TlCu$_{2}$InCl$_{6}$ in R-3, no. 148, -0.75% [11-20] uniaxial strain by evGW0@PBEsol -> calculated band gap 3.29 eV
HfAlCN in P3m1, no. 156 by HSE -> calculated band gap 0.63 eV
Y$_{2}$OsPt$_{3}$Si$_{4}$ in P-4m2, no. 115, under biaxial strain of -1.2% in the (001) plane by HISS+SOC -> calculated band gap 0.00 eV
MoAl5 in R32 by HSE -> calculated band gap 0.00 eV
Ga3BN2P2 in P3m1, at 3 GPa by LDA+SOC -> calculated band gap 0.00 eV
Ga4SeS3 in C2/m, C2/m order with 50% unlike pairs by HSE06+D3 -> calculated band gap 2.43 eV
InGe2Te3 in Immm, -1.5% biaxial strain in the (001) plane by HISS+SOC -> calculated band gap 0.00 eV
MoS$_{2}$ in P-6m2, no. 187, under biaxial strain of +3% in the (0001) plane by non-SCC DFTB+LJ (tight binding) -> calculated band gap 1.21 eV
Sn$_{2}$VMo$_{2}$Se$_{10}$ in P-3m1, no. 164 by PBEsol+DMFT -> calculated band gap 0.00 eV
EuSrTi$_{2}$O$_{6}$ in I-42m, no. 121 by GGA-PBEsol -> calculated band gap 0.00 eV
Ni$_{3}$AlZn$_{2}$Ga in C2/m, no. 12, under biaxial strain of -0.8% in the (010) plane by vdW-DF-cx -> calculated band gap 0.00 eV
C$_{4}$H$_{9}$NO$_{2}$Se in P-1, no. 2 by HSE06+D3(BJ) -> calculated band gap 5.09 eV
ScAl5B2N8 in P3m1 by r2SCANh -> calculated band gap 3.35 eV
MoRuCo$_{4}$ in F-43m, no. 216 by r²SCAN -> calculated band gap 0.00 eV
In$_{4}$SnS$_{4}$ in Pa-3, no. 205, lattice fixed to that of In$_{4}$SnSe$_{4}$ by r²SCAN -> calculated band gap 1.43 eV
ScAl$_{2}$Ga$_{2}$N$_{5}$ in I-4m2, no. 119, under biaxial strain of -0.5% in the (001) plane by HSE -> calculated band gap 3.67 eV
Zr$_{3}$Se$_{2}$Te$_{4}$ in P-3m1, no. 164, under biaxial strain of -2.25% in the (0001) plane by HSE06+D3(BJ) -> calculated band gap 0.00 eV
VFe2Al in Fm-3m, +0.5% biaxial strain in the (001) plane by LDA -> calculated band gap 0.00 eV
MgCd$_{2}$SnO$_{4}$ in Imm2, no. 44, 20 GPa by GGA-PBEsol -> calculated band gap 0.00 eV
Ca$_{2}$MnSe$_{3}$ in Cmcm, no. 63, AFM stacking of FM (001) layers by HSE -> calculated band gap 2.69 eV
monoclinic C₅H₅ClIAs in P2₁/m, at 1 GPa by rVV10 -> calculated band gap 2.22 eV
C$_{18}$H$_{10}$I$_{2}$O$_{2}$S$_{2}$ in P2$_{1}$/c, no. 14 by HSE06+D3(BJ) -> calculated band gap 1.93 eV
In$_{2}$O$_{3}$ in C2/m, no. 12, lattice fixed to that of Gd$_{2}$O$_{3}$ by HSE -> calculated band gap 1.37 eV; vs experimental value: unstrained In2O3 (cubic, Ia-3): band gap = 2.8 eV
CsGeSb in P6$_{3}$mc, no. 186, lattice fixed to that of CsSnSb by GGA-PBEsol -> calculated band gap 0.00 eV